First-principles data

Crystal; System; Theory; Remark; a_iso(²⁷Al) [MHz]; ²⁷Al dipolar hyperfine coupling b (A∥ = a_iso + 2b) [MHz]
alpha-aluminium oxide; complex formed by a carbon-on-aluminum substitution and a vacant aluminum site, charge 0, spin 1, about C1 symmetry, nucleus: Al with 6 O at 1.89 to 1.95 Å, part of the defect, 3.71 Å from the atom with the most spin; HSE06; "the ground state is unsure; the isotropic part lacks core polarization"; -0.16; 0.22